{"compound": "WMo₃S₆Se₂", "space_group": "Imm2", "system": "at 0.5 gigapascals", "method": "r2SCAN+rVV10", "hole mass (harmonic mean over directions) [m_e]": 0.754}
{"compound": "Ga₂PAs", "space_group": "Cm", "system": "under biaxial strain of +1% in the (010) plane", "method": "DFT-PBEsol", "lowest optical phonon at the zone centre (negative if imaginary) [cm⁻¹]": 64.66}
{"compound": "HfTi3O8", "space_group": "Immm", "system": "+1.6% uniaxial strain along [100], other dimensions held", "method": "r2SCAN+D3(BJ)-ATM", "hole mass (harmonic mean over directions) [m_e]": 2.080, "energy relative to the unstrained cell [meV/atom]": 4.321, "uniaxial stress, positive in tension [GPa]": 7.822}
{"compound": "NbW₃S₃Se₅", "space_group": "P3m1", "system": "at 1 gigapascals", "method": "r2SCAN+D3(BJ)", "density of states within about 0.4 eV of the Fermi level [states/eV per atom]": 0.214}
{"compound": "LiAgF2", "space_group": "Pmma", "method": "DFT-r2SCAN", "remark": "doubtful", "hole mass (harmonic mean over directions) [m_e]": 1.808}
{"compound": "HgSnBi2", "space_group": "Fm-3m", "system": "at 4.5 GPa", "method": "DFT-HSE06", "volume [Å³/atom]": 26.3}
{"compound": "GaBi", "space_group": "P2/m", "method": "DFT-HSE06", "theoretical band gap [eV]": 0.00}
{"compound": "In2GaPBi2", "space_group": "I-4m2", "method": "PET-OMAD-S (machine-learned potential)", "volume [Å³/atom]": 31.3}
{"compound": "potassium indium gallium telluride K₂InGaTe₄", "space_group": "I4̄", "system": "I4̄ site ordering, fraction of unlike pairs = 33%", "method": "DFT-HSE06", "remark": "doubtful: the cells may differ in a second way, such as a distortion that only some of them made, so their differences needn't come from the stated change", "energy relative to the I-4 order with 100% unlike pairs [meV/atom]": 0.245}
{"compound": "BaSr2Ca3", "space_group": "P4/mmm", "method": "TM", "density of states within about 0.2 eV of the Fermi level [states/eV per atom]": 1.547}
{"compound": "magnesium cadmium zinc oxide MgCdZn₂O₄", "space_group": "P3m1", "method": "MACE-MPA-0 (machine-learned potential)", "lowest optical phonon at the zone centre (negative if imaginary) [cm⁻¹]": 49.19}
{"compound": "hafnium gallium nitride Hf₁₀Ga₆N", "space_group": "P3̄1m", "system": "shear strain of +1.5% between the [112̄0] and [11̄00] directions", "method": "DFT-PBEsol", "density of states within about 0.4 eV of the Fermi level [states/eV per atom]": 0.676, "energy relative to the unstrained cell [meV/atom]": 0.844, "shear stress [GPa]": 1.064}
{"compound": "Y-Pd-Cd compound YPdCd", "space_group": "P6̄2m", "method": "PET-MAD-S 1.6 (machine-learned potential)", "shear modulus (Hill average) [GPa]": 24.17, "Young's modulus (Hill average) [GPa]": 65.70, "elastic constant C11 [GPa]": 108.7, "elastic constant C12 [GPa]": 65.35, "elastic constant C13 [GPa]": 68.13, "elastic constant C33 [GPa]": 84.18}
{"compound": "Hf-Mo-Fe compound Hf₅Mo₄Fe", "space_group": "P4/mmm", "method": "DFT-r2SCAN", "density of states within about 0.2 eV of the Fermi level [states/eV per atom]": 1.302}
{"compound": "scandium indium titanium selenide Sc₃In₃TiSe₈", "space_group": "R3̄m", "method": "DFT-PBEsol", "formation energy [eV/atom]": -1.17}
{"compound": "Ru6Al2GaB6", "space_group": "C2/m", "method": "DFT-PBEsol", "theoretical band gap [eV]": 0.00}
{"compound": "Al3P2Sb", "space_group": "Immm", "system": "on the lattice of Al3As2Sb", "method": "DFT-HSE06", "theoretical band gap [eV]": 0.00}
{"compound": "CaLaAuSSe₂", "space_group": "Cmcm", "method": "DFT-r2SCAN", "volume [Å³/atom]": 25.0}
{"compound": "RbNaPb2Bi2", "space_group": "P3m1", "method": "PET-OMat-S (machine-learned potential)", "bulk modulus [GPa]": 16}
{"compound": "Ag-Cu-Ir compound Ag₂Cu₄Ir", "space_group": "Imm2", "method": "PET-OMAD-S (machine-learned potential)", "formation energy [eV/atom]": 0.19}
{"compound": "Ir-Sn compound IrSn", "space_group": "Pm3̄m", "method": "DFT-r2SCAN", "formation energy [eV/atom]": 0.13}
{"compound": "Ca2HfNbSe6", "space_group": "P4/mmm", "method": "DFT-r2SCAN", "formation energy [eV/atom]": -1.25}
{"compound": "TiFe₆Ge₄Si₂", "space_group": "P6/mmm", "system": "+3% [11̄00] uniaxial strain, lateral dimensions fixed", "method": "DFT-HSE06", "spin polarisation near the Fermi level [%]": 4.99}
{"compound": "ZrTi₂Pt₂NiGe₃", "space_group": "P1", "system": "P1 site ordering, fraction of unlike pairs = 50%", "method": "DFT-HSE06", "density [g/cm³]": 9.164, "mean distance to the nearest neighbour [Å]": 2.493, "lattice constant a [Å]": 7.225, "lattice constant b [Å]": 7.236, "lattice constant c [Å]": 7.251}